At the B3LYP level, cubic ordered K$_{0.25}$Rb$_{0.75}$H (Pm$\bar{3}$m) (remark: doubtful: it includes the strain energy of another functional's geometry) shows a mixing enthalpy with respect to Fm$\bar{3}$m RbH and Fm$\bar{3}$m KH of 6.620 meV/atom.
According to TPSS, cubic ordered K$_{0.75}$Rb$_{0.25}$H (Pm$\bar{3}$m) (remark: doubtful: it includes the strain energy of another functional's geometry) has a mixing enthalpy with respect to Fm$\bar{3}$m RbH and Fm$\bar{3}$m KH of 6.792 meV/atom.